| formula | case | theory | remark | defect level (0/-1) above E$_V$ of a-Al$_2$O$_3$ [eV] | defect level (-1/-2) above E$_V$ of a-Al$_2$O$_3$ [eV] |
|---|---|---|---|---|---|
| an O vacancy with 2 N in place of 2 O beside it near the interface of amorphous Al2O3 on amorphous SiO2 | 1.2 Å into the amorphous Al2O3 from interface 1 | HSE06 | one site in one model; includes a wider rearrangement of the stack; an unsure charge correction; this method missed its lab check | 3.80 | 4.29 |